DFT results

## anatase TiO2 (100) (bulk I41/amd, free-standing slab, 8 cation layers), 2 by 1 cell, each surface having taken up 7 H2O for every 72 Å²
one-shot HSE06 on r2SCAN+rVV10 orbitals and geometries results
remark: not checked against measurements; these methods wrongly put other TiO2 phases below rutile
energy relative to bulk rutile (P42/mnm) and isolated H2O at 0 K: -214.7 meV per cation
energy of the parent bulk crystal relative to bulk rutile (P42/mnm): -90.5 meV per cation